Simulation summary

Ga4AsN3 (P-43m)
functional: PBE
excess enthalpy over a mechanical mixture of F-43m GaN and F-43m GaAs: 284.8 meV/atom